DFT results

Formula; Symmetry; System; Theory; Remark; CO₂ dissociated-state energy with the fragments next to each other (r2SCAN meta-GGA) [eV]
Mn3SnBi; Pnma; (011) surface; r2SCAN; on (011), next to Mn; -0.89
monoclinic nickel indium gallium nitride Ni₈In₃GaN₂ (001); #11; -; r2SCAN; on (001), C next to Ni, O to Ga, In and Ni; -0.48
trigonal Li₆Rh₄Pt₈Ge₃Si₃ (0001); #164; -; r2SCAN; on the Li side of (0001), C next to Rh, O to Li and Rh; -2.19
monoclinic palladium boride Pd₅B₂ (100); #15; -; r2SCAN; on (100), C next to Pd, O to B and Pd; -0.83
monoclinic Li₄Rh₄Pd₈Ge₃Si₃ (100); #12; -; r2SCAN; on (100), C next to Pd, O to Pd and Si; 0.00
tetragonal Mg-Cr-Pt compound MgCrPt₂ (111); #123; -; r2SCAN; on (111), C next to Pt, O to Cr, Mg and Pt; -1.06
cubic Li-Rh-In compound Li₅Rh₃In₈ (110); #221; -; r2SCAN; on the Li3RhIn4 side of (110), C next to Rh, O to In and Li; -1.95